Crystal  Case  Theory  Remark  Result
oxygen vacancy in amorphous gallium–zinc oxide (Ga:Zn atomic ratio 5:1)  174-atom sample no. 4  DD-PBE0  a learned potential made the glass; not checked against measurements; corrected for the glass's own relaxation  long-range migration barrier from the lowest-energy site, charge state +2 1.71 eV
amorphous indium germanium oxide (In:Ge = 5:1 in atomic ratio) with interstitial hydrogen  155-atom sample no. 2  HSE06  a learned potential made the glass; the activation energy is too high, to judge by measurements on In-Ga-Zn oxides; corrected for the glass's own relaxation  long-range migration barrier from the lowest-energy site, charge state +1 1.44 eV
a-In-Ga-Sn-O (In:Ga:Sn = 4:1:1) containing an H_i defect  155-atom sample no. 2  HSE06 (relaxed in HSE06)  a learned potential made the glass; the activation energy is too high, to judge by measurements on In-Ga-Zn oxides  long-range migration barrier from the lowest-energy site, charge state +1 1.27 eV